DFT results

Compound, System, Theory, Remark, Result
reaction Ir(MeCp)(chd)* + H* → Ir(chd)* + MeCpH* on Ir(111), "MeCpH: 1-methylcyclopentadiene, chd: 1,3-cyclohexadiene", optB88-vdW//rev-vdW-DF2, this method puts whole depositions too far uphill, reaction energy for separately adsorbed reactants and products -2.50 eV
the reaction Al(Me-amd)(CH3)* → Al(Me-amd)* + CH3* on Ru(10-15), "Me-amd: N,N'-dimethylacetamidinate", RPBE//rev-vdW-DF2, this method puts whole depositions too far uphill, reaction energy for separately adsorbed reactants and products -0.36 eV
clean SrO-terminated (001) surface of tetragonal SrTiO3, "etch step HBr(g) → Br (on 2 Sr) + H (on 1 O) (HBr splitting its H-Br bond, starting over Sr and O), cell area 1.21 nm²", ωB97M-V//r²SCAN+rVV10, not checked against measurements, energy change from the separated reactants to the product -2.90 eV
decomposition of chemisorbed or physisorbed CCHCHCHC to surface-bound CCHCHCC and H on Al/Ir-terminated IrAl(110), -, RPBE//rev-vdW-DF2, not checked against measurements, reaction energy for separately adsorbed reactants and products 0.85 eV
reaction Rh(C2H4)(Cp)* → Rh(C2H4)* + (Cp)* on Si-terminated MnP-type RhSi(011) (axes b < a < c), -, RPBE//rev-vdW-DF2, this method puts whole depositions too far uphill, reaction energy for separately adsorbed reactants and products -0.02 eV
cyclo[C(CH2CH3)CH2CH2CH2CHCH]_ads → cyclo[C(CH2CH3)CH2CH2CHCHCH]_ads + H_ads at the molybdenum (321) surface, -, optB88-vdW//rev-vdW-DF2, not checked against measurements, reaction energy for separately adsorbed reactants and products -0.38 eV
elementary step CH3N(CH)CH* + * → CH3NCH* + CH* on Ni(111), -, RPBE//rev-vdW-DF2, not checked against measurements, reaction energy for separately adsorbed reactants and products -0.49 eV
"dried amorphous SiO2, with strained, exposed Si and 1.4 free OH per nm²", "reaction SnCl4 → SnCl3* + Cl* (opening one of the surface's Si-O bonds), 1.45 nm² cell", r²SCAN+rVV10, not checked against measurements; one patch of a glass that a learned potential made; the slab has a lower form, "reaction energy before product desorption, relative to the separated reactants -2.51 eV"
GaN(10-10) clean surface, "reaction H2O(g) → OH* + H* (dissociative adsorption; OH goes to the Ga atom and H to the N atom) at two bonded surface atoms (bare Ga and bare N), surface supercell of 1.32 nm²", r²SCAN+rVV10, not checked against measurements, energy change on going from the separated reactants to the product -2.51 eV
H-terminated Si(001)-(2×1) with one subsurface Sn atom directly below the reaction site, "reaction H* + H* → H2(g) (recombinative desorption) at neighbouring atoms of two dimers in one row (Si-H and Si-H), surface supercell of 2.36 nm²", ωB97M-V//r²SCAN+rVV10, not checked against measurements, reaction energy ΔE_r to the isolated products 2.73 eV; reaction energy with products still adsorbed 2.68 eV; desorption energy of the gas-phase product 0.05 eV
decomposition of chemisorbed or physisorbed CH3CHCH2 to surface-bound CH2CHCH2 and H on Co/Si-terminated CoSi2(110), -, r²SCAN+rVV10//rev-vdW-DF2, not checked against measurements, reaction energy for separately adsorbed reactants and products 0.21 eV
the reaction CH2CHCH2* → CH2CHCH* + H* on Si-terminated NiSi2(111), -, r²SCAN+rVV10//rev-vdW-DF2, not checked against measurements, reaction energy for separately adsorbed reactants and products 0.10 eV